Computed values

r2SCAN run on Nb2V3Mo3 (space group Immm) finished: absorptive part of the interband relative permittivity at 3 eV = 21, absorptive part of the interband relative permittivity at 5 eV = 16
r2SCAN run on orthorhombic CaPd5B2 (space group Immm) finished: absorptive part of the interband relative permittivity at 3 eV = 11, absorptive part of the interband relative permittivity at 5 eV = 5.2
r2SCAN run on tetragonal FeNi2Rh (space group I4/mmm) finished: absorptive part of the interband relative permittivity at 0.5 eV = 29, absorptive part of the interband relative permittivity at 0.75 eV = 36, absorptive part of the interband relative permittivity at 1 eV = 45, absorptive part of the interband relative permittivity at 1.25 eV = 48, absorptive part of the interband relative permittivity at 1.5 eV = 41, absorptive part of the interband relative permittivity at 2 eV = 34
r2SCAN+rVV10 run on tetragonal Ca5Bi3O (space group I4/mcm) finished: absorptive part of the interband relative permittivity at 3 eV = 20, absorptive part of the interband relative permittivity at 5 eV = 6.3
r2SCAN run on rhombohedral Pd3In2S2 (space group R-3m) finished: absorptive part of the interband relative permittivity at 0.5 eV = 89, absorptive part of the interband relative permittivity at 0.75 eV = 41, absorptive part of the interband relative permittivity at 1 eV = 19, absorptive part of the interband relative permittivity at 1.25 eV = 14, absorptive part of the interband relative permittivity at 1.5 eV = 11, absorptive part of the interband relative permittivity at 2 eV = 10
r2SCAN run on tetragonal La2Zn4In3Ga (space group P-4m2) finished: absorptive part of the interband relative permittivity at 0.5 eV = 39, absorptive part of the interband relative permittivity at 0.75 eV = 33, absorptive part of the interband relative permittivity at 1 eV = 30, absorptive part of the interband relative permittivity at 1.25 eV = 27, absorptive part of the interband relative permittivity at 1.5 eV = 26, absorptive part of the interband relative permittivity at 2 eV = 24
r2SCAN run on rhombohedral Ag12GaAl6 (space group R-3) finished: absorptive part of the interband relative permittivity at 3 eV = 9.1, absorptive part of the interband relative permittivity at 5 eV = 4.1
r2SCAN+U run on trigonal Cu2MnSbO4 (space group P-3m1) finished: absorptive part of the interband relative permittivity at 0.5 eV = 8.0, absorptive part of the interband relative permittivity at 0.75 eV = 3.1, absorptive part of the interband relative permittivity at 1 eV = 2.4, absorptive part of the interband relative permittivity at 1.25 eV = 4.5, absorptive part of the interband relative permittivity at 1.5 eV = 7.4, absorptive part of the interband relative permittivity at 2 eV = 4.0
r2SCAN run on cubic BaBe13 (space group Fm-3c) finished: absorptive part of the interband relative permittivity at 3 eV = 14, absorptive part of the interband relative permittivity at 5 eV = 8.7
r2SCAN run on monoclinic Ba2Au6GeSi (space group C2/m) finished: absorptive part of the interband relative permittivity at 3 eV = 8.3, absorptive part of the interband relative permittivity at 5 eV = 4.8
r2SCAN run on tetragonal Ti2RhPd (space group P4/mmm) finished: absorptive part of the interband relative permittivity at 0.5 eV = 93, absorptive part of the interband relative permittivity at 0.75 eV = 60, absorptive part of the interband relative permittivity at 1 eV = 48, absorptive part of the interband relative permittivity at 1.25 eV = 38, absorptive part of the interband relative permittivity at 1.5 eV = 26, absorptive part of the interband relative permittivity at 2 eV = 16
r2SCAN run on tetragonal Y2Au3GaAl4 (space group P-4m2) finished: absorptive part of the interband relative permittivity at 3 eV = 13, absorptive part of the interband relative permittivity at 5 eV = 7.2
r2SCAN run on Cu5Zn (space group C2/m) finished: absorptive part of the interband relative permittivity at 3 eV = 5.8, absorptive part of the interband relative permittivity at 5 eV = 6.7
r2SCAN run on orthorhombic Pd5Ag (space group Cmmm) finished: absorptive part of the interband relative permittivity at 0.5 eV = 88, absorptive part of the interband relative permittivity at 0.75 eV = 54, absorptive part of the interband relative permittivity at 1 eV = 40, absorptive part of the interband relative permittivity at 1.25 eV = 30, absorptive part of the interband relative permittivity at 1.5 eV = 25, absorptive part of the interband relative permittivity at 2 eV = 17
r2SCAN run on tetragonal Ca2Ag4ZnAl3 (space group P-4m2) finished: absorptive part of the interband relative permittivity at 0.5 eV = 74, absorptive part of the interband relative permittivity at 0.75 eV = 40, absorptive part of the interband relative permittivity at 1 eV = 22, absorptive part of the interband relative permittivity at 1.25 eV = 21, absorptive part of the interband relative permittivity at 1.5 eV = 17, absorptive part of the interband relative permittivity at 2 eV = 9.1
r2SCAN run on orthorhombic MgPd2Sn2 (space group Pmmn) finished: absorptive part of the interband relative permittivity at 0.5 eV = 41, absorptive part of the interband relative permittivity at 0.75 eV = 37, absorptive part of the interband relative permittivity at 1 eV = 27, absorptive part of the interband relative permittivity at 1.25 eV = 25, absorptive part of the interband relative permittivity at 1.5 eV = 25, absorptive part of the interband relative permittivity at 2 eV = 18